DFT results

w-Zn0.67Mg0.33O:Be with Be at 4.17% of cation sites, 0 GPa, one Zn30Mg16Be2O48 quasirandom supercell, lowest of the unconstrained ferroelectric switching paths found, 48 formula units by HSE06 on r2SCAN+rVV10 geometries → calculated electronic band gap (at the transition state) 3.43 eV
gas-phase conversion of Ga(CH3O)F2 to Ga(CH3O)2F via protonolysis by CH3OH with release of HF by ωB97X-D3(BJ) → newly formed Ga–O bond distance in product 1 1.76 angstrom, MBO of the newly formed Ga–O bond in product 1 1.16, Hirshfeld partial charge on the Ga atom of the first product 0.73 e, newly formed H–F bond distance in product 2 0.93 angstrom, BO_Mayer(H–F) of the new bond in product 2 0.97
otherwise H-covered diamond(001)-2×1, reaction H2O(g) → OH* + H* (dissociative adsorption) at the two atoms of one dimer (bare C and bare C), periodic surface cell, 1.01 nm² by RPBE//r2SCAN+rVV10 (remark: r2SCAN+rVV10 missed its lab check on barriers) → activation energy from the adsorbed state 1.19 eV, relative energy of the transition state (zero = separated reactants) 1.10 eV, activation energy for the back reaction 3.39 eV
H2PO4⁻-induced splitting of Si(CH3)2(NH2)-NHSiH3 (SiCN model cluster) at its Si–N bond under aqueous conditions, extra explicit waters: 3, etchant: 1 M, mechanism: associative by ωB97M-V/SMD//B3LYP-D4 (remark: this method missed its lab check) → ΔEel(separated reactants → product complex) -80.8 kJ mol⁻¹
clean GaN(10-10), reaction B(C2H5)3(g) → B(C2H5)2* + C2H5* (dissociative adsorption; B(C2H5)2 goes to the N atom and C2H5 to the Ga atom) at two top atoms that face each other across a trough (bare Ga and bare N), 1.32 nm² cell by r2SCAN+rVV10 → interatomic distance of the newly created B-N bond in the reaction product 1.49 angstrom, interatomic distance of the newly created C-Ga bond in the reaction product 1.99 angstrom
SiO2 film on Si3N4, added As atom (bonded to 1 N at 1.81 Å, 1 O at 1.90 Å and 1 Si at 2.51 Å; at the interface) at a Si dangling bond (backed by two N and one O) with As in place of the Si (charge -2; at the interface) in a stack by PBEsol ΔSCF on HSE06 geometries (remark: atoms' shifts narrowly missed their lab check; one small model of the interface) → As 3d XPS chemical shift relative to the free AsH3 molecule (solid referred to the valence band edge of amorphous Si3N4, molecule to the vacuum level) -9.02 eV
gas-phase dissociative ionization e⁻ + SeMe(NEt2) → Se(NEt2) + CH3⁺ + 2 e⁻ by ωB97M-V//ωB97X-D3(BJ) (remark: not checked against measurements) → 0 K thermochemical limit for the reaction 11.94 eV
the transition state for diffusion of H into the W(100) surface, 1.2 H atoms/nm², between its most stable site up to 2.15 Å deep and that 2.15 to 4.3 Å deep by rev-vdW-DF2 → signed vertical distance of H above the clean slab's top atoms -1.78 angstrom, nearest-neighbor H–W distance 1.82 angstrom, QTAIM charge of H -0.43 e